{"formula": "monoclinic InSc5N6", "sg": "#12", "xc": "AM05", "theoretical direct gap E_g,dir [eV]": 0.465}
{"formula": "Ga4TeSe2S", "sg": "P3m1", "xc": "r2SCAN+D4", "formation energy per atom [eV atom⁻¹]": -0.61}